Ba2AuIn3Ga4 in P-4m2 by r2SCAN → mean Bader charge (Ba) 1.25 e, mean Bader charge (Au) -0.95 e, mean Bader charge (In) -0.18 e, mean Bader charge (Ga) -0.25 e